## orthorhombic MgSnO [Pmma]
r2SCAN+rVV10 results
magnetization M: 0.00 Bohr magnetons per atom